[r²SCAN+rVV10] β-Si3N4(0001) terminated with 6.0 NH2 and 6.0 NH groups per nm², reaction N-H* + Hf(NEt2)4 → N-Hf(NEt2)3* + HNEt2 (first ligand exchange), 1.50 nm² cell: H-N distance at the transition state (a bond that the reaction forms) = 1.26 Å, Hf-N distance at the transition state (a bond that the reaction forms) = 2.47 Å, N-H distance at the transition state (a bond that the reaction breaks) = 1.35 Å, Hf-N distance at the transition state (a bond that the reaction breaks) = 2.28 Å, lower bound on the transition state's imaginary frequency = 1049 cm-1
[r²SCAN+rVV10] a-HfO2 surface, OH coverage 6.7 nm⁻², reaction O-Hf(NMe2)3* + H2O → O-Hf(NMe2)2(OH)* + HNMe2 (co-reactant's ligand exchange; following O-H* + Hf(NMe2)4 → O-Hf(NMe2)3* + HNMe2; the grafted Hf is bonded to one O and one OH of the surface), 1.19 nm² cell (remark: one patch of a glass that a learned potential made): H-N distance at the transition state (a bond that the reaction forms) = 1.31 Å, Hf-O distance at the transition state (a bond that the reaction forms) = 3.61 Å, O-H distance at the transition state (a bond that the reaction breaks) = 1.20 Å, Hf-N distance at the transition state (a bond that the reaction breaks) = 2.20 Å, lower bound on the transition state's imaginary frequency = 508 cm-1
[r²SCAN+rVV10] bare TiN(100), reaction acetone → C3H5O* + H* (by C-H scission, with the H going to the surface's N), 1.16 nm² cell (remark: its electronic state is in doubt): H-N distance at the transition state (a bond that the reaction forms) = 1.32 Å, C-H distance at the transition state (a bond that the reaction breaks) = 1.43 Å, lower bound on the transition state's imaginary frequency = 1300 cm-1
[r²SCAN+rVV10] α-cristobalite SiO2(101) with single silanols (one OH per surface Si) at 4.9 per nm², reaction Mg-O-H* + Hf(NMe2)4 → Mg-O-Hf(NMe2)3* + HNMe2 (next cycle's ligand exchange; following O-H* + MgCp2 → O-Mg(C5H5)* + CpH and then O-Mg(C5H5)* + H2O → O-Mg(OH)* + CpH; the grafted Mg is bonded to two O and one OH of the surface), 1.63 nm² cell (remark: the reference surface relaxed to a lower form): H-N distance at the transition state (a bond that the reaction forms) = 1.41 Å, Hf-O distance at the transition state (a bond that the reaction forms) = 2.15 Å, O-H distance at the transition state (a bond that the reaction breaks) = 1.13 Å, Hf-N distance at the transition state (a bond that the reaction breaks) = 2.21 Å, lower bound on the transition state's imaginary frequency = 790 cm-1
[r²SCAN+rVV10] hydroxylated hexagonal La2O3(0001) with a surface OH concentration of 10.0 × 10¹⁴ cm⁻², reaction O-H* + Hf(NEtMe)4 → O-Hf(NEtMe)3* + HNEtMe (first ligand exchange), 1.20 nm² cell (remark: crowded by its periodic images): H-N distance at the transition state (a bond that the reaction forms) = 1.33 Å, Hf-O distance at the transition state (a bond that the reaction forms) = 2.20 Å, O-H distance at the transition state (a bond that the reaction breaks) = 1.17 Å, Hf-N distance at the transition state (a bond that the reaction breaks) = 2.41 Å, lower bound on the transition state's imaginary frequency = 800 cm-1
[r²SCAN+rVV10] Cu (111), bare, reaction C4H10N* + H2O → BuNH2 + OH* at a full inhibitor layer of butylamine (bound by BuNH2 → C4H10N* + ½ H2; 6.1 per nm²), 1.48 nm² cell (remark: an unconfirmed saddle): H-N distance at the transition state (a bond that the reaction forms) = 1.69 Å, O-H distance at the transition state (a bond that the reaction breaks) = 1.00 Å, N-Cu distance at the transition state (a bond that the reaction breaks, shorter of two) = 1.95 Å, N-Cu distance at the transition state (a bond that the reaction breaks, longer of two) = 2.42 Å, lower bound on the transition state's imaginary frequency = 53 cm-1
[r²SCAN+rVV10] H-terminated Ge(100)-(2×1) with one H per dimer atom, reaction Ge-H* + Hf(NMe2)4 → Ge-Hf(NMe2)3* + HNMe2 (ligand exchange on a hydrogen-ended surface), 1.28 nm² cell: H-N distance at the transition state (a bond that the reaction forms) = 1.46 Å, Hf-Ge distance at the transition state (a bond that the reaction forms) = 4.40 Å, Ge-H distance at the transition state (a bond that the reaction breaks) = 1.74 Å, Hf-N distance at the transition state (a bond that the reaction breaks) = 2.13 Å, lower bound on the transition state's imaginary frequency = 734 cm-1
[r²SCAN+rVV10] hydroxylated α-Al2O3(0001), with 15.3 bridging OH per nm², reaction O-H* + O-Zr(NMe2)3* → (O)2Zr(NMe2)2* + HNMe2 (later ligand exchange; following O-H* + Zr(NMe2)4 → O-Zr(NMe2)3* + HNMe2; the grafted Zr is bonded to one O and two OH of the surface), 1.37 nm² cell: H-N distance at the transition state (a bond that the reaction forms) = 1.45 Å, O-H distance at the transition state (a bond that the reaction breaks) = 1.11 Å, Zr-N distance at the transition state (a bond that the reaction breaks) = 2.30 Å, lower bound on the transition state's imaginary frequency = 264 cm-1
[r²SCAN+rVV10] hydroxylated wurtzite ZnO(0001) (5.6 bridging OH nm⁻²), reaction O-H* + Hf(NMe2)4 → O-Hf(NMe2)3* + HNMe2 (first ligand exchange), 1.08 nm² cell (remark: the polar slab has an unscreened field): H-N distance at the transition state (a bond that the reaction forms) = 1.38 Å, Hf-O distance at the transition state (a bond that the reaction forms) = 2.09 Å, O-H distance at the transition state (a bond that the reaction breaks) = 1.16 Å, Hf-N distance at the transition state (a bond that the reaction breaks) = 2.32 Å, lower bound on the transition state's imaginary frequency = 900 cm-1
[r²SCAN+rVV10] dimerized silicon (100)-(2×1) whose dimers each carry one hydrogen atom and one OH group, the latter always on the same side of the row, reaction O-H* + SiH(NMe2)3 → O-SiH(NMe2)2* + HNMe2 (first ligand exchange), 1.18 nm² cell: H-N distance at the transition state (a bond that the reaction forms) = 1.07 Å, Si-O distance at the transition state (a bond that the reaction forms) = 2.45 Å, O-H distance at the transition state (a bond that the reaction breaks) = 1.53 Å, Si-N distance at the transition state (a bond that the reaction breaks) = 1.87 Å
[r²SCAN+rVV10] Ru (0001), bare, reaction C6H6N* + H2 → aniline + H* at a full inhibitor layer of aniline (bound by aniline → C6H6N* + ½ H2; 1.9 per nm²), 1.57 nm² cell: H-N distance at the transition state (a bond that the reaction forms) = 1.43 Å, H-H distance at the transition state (a bond that the reaction breaks) = 1.03 Å, N-Ru distance at the transition state (a bond that the reaction breaks) = 2.20 Å, C-Ru distance at the transition state (a bond that the reaction breaks, shortest of 7) = 2.15 Å, C-Ru distance at the transition state (a bond that the reaction breaks, longest of 7) = 2.69 Å, lower bound on the transition state's imaginary frequency = 1221 cm-1
[r²SCAN+rVV10] hydroxylated β-Ga2O3(010) surface (5.8 terminal OH nm⁻², 5.8 bridging OH nm⁻²), reaction O-H* + Zr(NMe2)4 → O-Zr(NMe2)3* + HNMe2 (first ligand exchange), 1.37 nm² cell (remark: other bonds change too): H-N distance at the transition state (a bond that the reaction forms) = 1.59 Å, Zr-O distance at the transition state (a bond that the reaction forms) = 2.27 Å, O-H distance at the transition state (a bond that the reaction breaks) = 1.05 Å, Zr-N distance at the transition state (a bond that the reaction breaks) = 2.25 Å, lower bound on the transition state's imaginary frequency = 154 cm-1
[r²SCAN+rVV10] hydroxylated MgO(111), 13.1 bridging OH/nm², reaction O-H* + Hf(NMe2)4 → O-Hf(NMe2)3* + HNMe2 (first ligand exchange), 0.91 nm² cell (remark: crowded by its periodic images): H-N distance at the transition state (a bond that the reaction forms) = 1.21 Å, Hf-O distance at the transition state (a bond that the reaction forms) = 2.05 Å, O-H distance at the transition state (a bond that the reaction breaks) = 1.30 Å, Hf-N distance at the transition state (a bond that the reaction breaks) = 2.43 Å, lower bound on the transition state's imaginary frequency = 540 cm-1
[r²SCAN+rVV10] hydroxylated m-ZrO2(-111) with 4.5 bridging OH groups per nm², reaction O-H* + O-Hf(NEtMe)3* → (O)2Hf(NEtMe)2* + HNEtMe (later ligand exchange; following O-H* + Hf(NEtMe)4 → O-Hf(NEtMe)3* + HNEtMe; the grafted Hf is bonded to two O of the surface), 1.33 nm² cell: H-N distance at the transition state (a bond that the reaction forms) = 1.37 Å, O-H distance at the transition state (a bond that the reaction breaks) = 1.16 Å, Zr-N distance at the transition state (a bond that the reaction breaks) = 3.31 Å, Hf-N distance at the transition state (a bond that the reaction breaks) = 2.21 Å, lower bound on the transition state's imaginary frequency = 732 cm-1